hybrid DFT (HSE06) predicts that interstitial Zr in monoclinic ZrO2 in P21/c (charge -1, spin 1/2, about C1 symmetry, nucleus: Zr with 7 O at 2.04 to 2.29 Å, 3.37 Å from the atom with the most spin) (remark: hardly checked against measurements for such a metal; much of the isotropic part may be the PAW potential's error; the isotropic part is numerically unsure by about 3 MHz; the orbital term is left out, and may be large; the isotropic part lacks core polarization) has an isotropic ⁹¹Zr hyperfine coupling a of -10.6 MHz.
hybrid DFT (HSE06) predicts that interstitial O next to interstitial O in HfZrO4 in Pc (polar orthorhombic phase, Hf and Zr in alternate (001) planes, charge +1, spin 1/2, about C1 symmetry, nucleus: Zr with 7 O at 2.04 to 2.25 Å, 2.18 Å from the atom with the most spin) (remark: this charge is never the stable one; the isotropic part is numerically unsure by about 3 MHz; the isotropic part lacks core polarization) has an isotropic ⁹¹Zr hyperfine coupling a of 2.27 MHz.